When Ti3InN4 (No. 221) is calculated with MACE-MPA-0 (machine-learned potential), the K0 is 250 GPa.